Simulation summary

crystal; space group; case; theory; remark; result
Ba2AgCuAs2; P-6m2; -; TASK; -; calculated direct band gap 0.795 eV
N1 Sc3 Zn1; P63/m; -; HISS; -; calculated E_g 0.00 eV
Ca6Si2O; Fm-3m; -; PBEsol+D3(BJ); doubtful: it includes the strain energy of another functional's geometry; ΔE_f -1.00 eV/atom
As1 Hg1 Sb1 Sn1; R3m; -; DFT (PBEsol); -; average volume per atom 31.1 A^3/atom
PdAuO2; R-3m; on the lattice of PdGaO2; PBEsol+DMFT; -; "max. long-lived d moment (PM state) 0.041 μ_B; largest instantaneous d-electron local moment 0.802 μ_B"
In4 Sn1; C2/m; -; DFT (r2SCAN); -; average volume per atom 26.6 A^3/atom
Ga1 O3 P1 Sr3; P63/mmc; -; DFT (r2SCAN); doubtful; hole effective mass m_h* harmonically averaged over directions 1.094 m₀
ordered AlTe0.25Se0.25S0.5; R3m; -; r²SCAN+D3(BJ); -; "theoretical density 3.174 g/cm^3; average nearest-neighbor distance 2.435 Å; a-axis length 3.739 Å; cell parameter along the c axis 49.10 Å; avg. NN distance at the Al site (4 neighbors) 2.470 Å"